DFT results

Al₃Ba [Cmcm, orthorhombic] by r2SCAN => B0 48 GPa